With r²SCAN+rVV10, we obtain for a-Si0.49Hf0.31Al0.2O1.267N0.422 (remark: a learned potential made the glass) a mass density of 5.050 g/cm³, a tensile modulus of 133 GPa, an average coordination number of the cations of 4.69, an average bond length of 1.876 Å and a formation energy per atom (E_form) of -2.70 eV atom⁻¹. With r²SCAN+rVV10, we obtain for a-Zr0.54Hf0.38Ba0.08O1.28N0.427 (remark: a learned potential made the glass) a mass density of 7.061 g/cm³, a tensile modulus of 131 GPa, an average coordination number of the cations of 6.24, an average bond length of 2.208 Å and a formation energy per atom (E_form) of -3.12 eV atom⁻¹. With r²SCAN+rVV10, we obtain for amorphous Zr57Si43 oxynitride with 40% N (remark: a learned potential made the glass) a mass density of 4.445 g/cm³, a tensile modulus of 141 GPa, an average coordination number of the cations of 5.16, an average bond length of 2.011 Å and a formation energy per atom (E_form) of -2.52 eV atom⁻¹. Calculations on amorphous As41Ge24Te27Se8 with r²SCAN+rVV10 (remark: a learned potential made the glass) yield a mass density of 5.019 g/cm³, a tensile modulus of 26.1 GPa, a ⟨CN⟩ of 2.91, an average bond length of 2.540 Å and a formation energy per atom (E_form) of 0.0560 eV atom⁻¹. With r²SCAN+rVV10, we obtain for a-(ZnO)0.621(In2O3)0.269(Ga2O3)0.11 (remark: a learned potential made the glass) a mass density of 6.093 g/cm³, a tensile modulus of 101 GPa, an average coordination number of the cations of 4.80, an average bond length of 2.052 Å and a formation energy per atom (E_form) of -1.71 eV atom⁻¹. With r²SCAN+rVV10, we obtain for a-(Al2O3)0.6(MgO)0.4 (remark: a learned potential made the glass) a mass density of 3.019 g/cm³, a tensile modulus of 138 GPa, an average coordination number of the cations of 4.51, an average bond length of 1.854 Å and a formation energy per atom (E_form) of -3.16 eV atom⁻¹. Calculations on a-(SnO2)0.594(In2O3)0.212(GeO2)0.194 with r²SCAN+rVV10 (remark: a learned potential made the glass) yield a mass density of 6.457 g/cm³, a tensile modulus of 125 GPa, an average coordination number of the cations of 5.73, an average bond length of 2.068 Å and a formation energy per atom (E_form) of -1.77 eV atom⁻¹. With r2SCAN, we obtain for Co83Zr12Ni5 metallic glass (remark: a learned potential made the glass) a mass density of 8.533 g/cm³, a ⟨CN⟩ of 12.4, an average bond length of 2.588 Å and a formation energy per atom (E_form) of 0.00504 eV atom⁻¹. With r²SCAN+rVV10, we obtain for a-(ZnO)0.485(In2O3)0.17(SnO2)0.303(Ga2O3)0.042 (remark: a learned potential made the glass) a mass density of 6.186 g/cm³, a tensile modulus of 103 GPa, an average coordination number of the cations of 4.97, an average bond length of 2.051 Å and a formation energy per atom (E_form) of -1.71 eV atom⁻¹. Calculations on amorphous Si94Zr6 oxide with r²SCAN+rVV10 (remark: a learned potential made the glass) yield a mass density of 2.342 g/cm³, a tensile modulus of 65.3 GPa, an average coordination number of the cations of 4.05, an average bond length of 1.646 Å and a formation energy per atom (E_form) of -3.00 eV atom⁻¹. Calculations on a-(SiO2)0.667(B2O3)0.19(TiO2)0.143 with r²SCAN+rVV10 (remark: a learned potential made the glass) yield a mass density of 2.214 g/cm³, a tensile modulus of 46.0 GPa, an average coordination number of the cations of 3.69, an average bond length of 1.581 Å and a formation energy per atom (E_form) of -2.86 eV atom⁻¹. Calculations on a-Ni54Zr19N27 with r2SCAN (remark: a learned potential made the glass) yield a mass density of 7.423 g/cm³, a ⟨CN⟩ of 9.60, an average bond length of 2.478 Å and a formation energy per atom (E_form) of -0.494 eV atom⁻¹. Calculations on a-Ga10Ge14Si12Se64 with r²SCAN+rVV10 (remark: a learned potential made the glass) yield a mass density of 3.872 g/cm³, a tensile modulus of 16.8 GPa, a ⟨CN⟩ of 2.81, an average bond length of 2.363 Å and a formation energy per atom (E_form) of -0.366 eV atom⁻¹. Calculations on glassy Ta-Si-Al-Ti-O (cation ratio Ta:Si:Al:Ti = 44:29:21:6) with r²SCAN+rVV10 (remark: a learned potential made the glass) yield a mass density of 4.961 g/cm³, a tensile modulus of 75.6 GPa, an average coordination number of the cations of 4.74, an average bond length of 1.827 Å and a formation energy per atom (E_form) of -3.03 eV atom⁻¹. Calculations on a-Si0.7Al0.23Ba0.07O0.87N0.63 with r²SCAN+rVV10 (remark: a learned potential made the glass) yield a mass density of 3.107 g/cm³, a tensile modulus of 137 GPa, an average coordination number of the cations of 4.34, an average bond length of 1.885 Å and a formation energy per atom (E_form) of -2.20 eV atom⁻¹. With r²SCAN+rVV10, we obtain for a-Ge31As19Te18Se32 (remark: a learned potential made the glass) a mass density of 4.795 g/cm³, a tensile modulus of 22.7 GPa, a ⟨CN⟩ of 2.81, an average bond length of 2.499 Å and a formation energy per atom (E_form) of -0.0473 eV atom⁻¹.